[r2SCAN meta-GGA] FrK2CrO4 (space group I-42m), (100) surface, 12.7 Å film: CBM depth below vacuum = 2.66 eV
[r²SCAN+D3(BJ)-ATM] Mg1 P2 (space group Pna21, No. 33), Te_P (site 2 of 2), 1 in 16: substitution energy E_sub = 1.25 eV
[HSE06 hybrid DFT] barium metatantalate (space group C2/m, No. 12), Nb_Ta, 1 in 12: lattice parameter a = 9.986 Å, b = 3.903 Å, lattice parameter c = 7.878 Å, avg. dopant–NN distance (6 neighbors) = 2.020 Å, relative change in volume per atom = -0.013 %
[DFT (PBEsol)] MgCdHg3Te5 (space group Cm): calculated energy gap between occupied and unoccupied states = 0.000 eV